DFT results

Formula & Space group & System & Method & ΔV/V$_{0}$ [%] \\
\hline
Hf$_{2}$ZrS$_{4}$Te$_{2}$ & P3m1 & at 4 GPa & r²SCAN+D3(BJ) & -8.945 \\